Computed values

| compound | space group | theory | result |
|---|---|---|---|
| cubic Sr₃NF₃ | Pm3̄m | r2SCAN meta-GGA | EFG asymmetry parameter η at the F site 0.00 |
| garnet-type In₂Ca₃Si₃O₁₂ | - | r2SCAN meta-GGA | average electron effective mass 0.44 m₀ |
| tetragonal PtLa₂N₂ | I4/mmm | HSE06 hybrid DFT | calculated smallest valence-to-conduction band separation at the same k-point 0.18 eV; calculated band-gap energy (incl. SOC) 0.00 eV |
| Sr4GeSi3 | Pmm2 | r2SCAN meta-GGA | reflectivity for light of wavelength 450 nm 39 %; reflectivity for light of wavelength 550 nm 41 %; reflectivity for light of wavelength 633 nm 35 %; reflectivity for light of wavelength 650 nm 34 % |
| Sr8Au2N | C2/m | r²SCAN+rVV10 | plasma frequency ω_p 1.56 eV; square root of the mean-square Fermi velocity 2.68 ×10⁵ m/s; ρ_0 × λ 58.5 ×10⁻¹⁶ Ω m²; minimum plasma frequency 1.36 eV; ω_p,max 1.76 eV; ρλ along the most favorable axis 47.3 ×10⁻¹⁶ Ω m² |
| tetragonal ZnRu₂Ta | P4/mmm | r2SCAN meta-GGA | ρλ along the worst axis 13.0 ×10⁻¹⁶ Ω m² |
| tetragonal V₅B₂As | I4/mcm | r2SCAN meta-GGA | small-sphere absorption in water over the 400–700 nm range 13 μm²/μm³; small-sphere absorption in water over the 700–1350 nm range 4.5 μm²/μm³ |
| monoclinic Au₃Pd₄Sb₂ | C2/m | r2SCAN meta-GGA | main component V_zz of the EFG tensor at Sb 13.4 ×10²¹ V/m²; EFG asymmetry parameter η at the Sb site 0.01; modulus of the antimony nuclear quadrupole coupling e²Qq/h 177 MHz; frequency of the uppermost Sb NQR line 53.0 MHz |